Computed values

1. Rb2PdN2O4Cl2 (001) (Cmce), d_slab = 11.6 Å: PET-OMat-S (machine-learned potential) surface energy per unit area 0.04 J/m²
2. yttrium scandium nitride (YSc2N3) (Pmmn), (100)-oriented surface, d_slab = 9.7 Å: r2SCAN+SOC (remark: doubtful: it includes the strain energy of another functional's geometry) surface energy per unit area 2.55 J/m²
3. Cu8Sb (I4/mmm), (100) surface, 7.8 Å film: HSE (remark: doubtful: it includes the strain energy of another functional's geometry) surface energy per unit area 1.21 J/m²
4. titanium bismuth phosphide (Ti6Bi2P) (P-62m), (10-10)-oriented surface, d_slab = 6.3 Å: AM05 (remark: doubtful: it includes the strain energy of another functional's geometry) surface energy per unit area 1.30 J/m²
5. Mg-Y compound Mg2Y3 (P4/mmm), (101)-oriented surface, d_slab = 10.9 Å: PET-MAD-S 1.6 (machine-learned potential) surface energy per unit area 1.05 J/m²
6. cesium palladium mercury chloride (Cs2PdHgCl6) (I4/mmm), (100)-oriented surface, d_slab = 14.8 Å: PET-OMAD-S+D3(BJ) (machine-learned potential) surface energy per unit area 0.35 J/m²
7. La-Y compound La2Y3 (R-3m), (11-20)-oriented surface, d_slab = 7.2 Å: r²SCAN surface energy per unit area 1.01 J/m²
8. cubic Pt3Al (311), d_slab = 7.0 Å: r2SCAN+rVV10 surface energy per unit area 2.37 J/m²